First-principles data

P at the Σ17 (410)[001] symmetric tilt grain boundary in fcc Cu, substituting for Cu, 1.26 solute atoms per nm² by PBEsol + Landauer transport (remark: the same calculation in r2SCAN missed its lab check on pure metals' clean boundaries; may not be converged) → solute-induced increase in specific grain boundary resistance 0.098 fΩ m², RA 0.226 fΩ m², average reflection probability R 20.5 %, ballistic Landauer conductance per unit area 0.9056 ×10¹⁵ S/m²